{"formula": "amorphous phase of In-Ga-Zn-O with 3:1:2 cation stoichiometry", "case": "Zn atom (bonded to 4 O; 2.51 Å from the defect) at an O vacancy (charge +2; the missing O was bonded to 1 In and 3 Zn; nearest metals Zn at 2.2 Å, In at 2.3 Å, Zn at 2.5 Å, Zn at 2.5 Å and Zn at 3.4 Å)", "xc": "r2SCAN meta-GGA", "remark": "such values missed their lab check; a learned potential made the glass", "quadrupole coupling C_Q of ⁶⁷Zn [MHz]": 35.4, "field-gradient asymmetry η": 0.44}
{"formula": "alpha-quartz silicon(IV) oxide", "sg": "P3_221", "case": "F–H defect pair (F_{O}–H_{i}), charge -1, spin 1/2, about C1 symmetry, nucleus: Si with 3 O at 1.64 to 1.66 Å, 1 H at 1.82 Å and 1 Si at 2.58 Å, with the most spin", "xc": "HSE06 hybrid DFT", "remark": "this charge is never the stable one", "net spin on the atom (in its Voronoi cell) [electrons]": 0.399, "net s spin on the atom (in its PAW sphere) [electrons]": 0.083, "net p spin on the atom (in its PAW sphere) [electrons]": 0.099, "net d spin on the atom (in its PAW sphere) [electrons]": 0.021}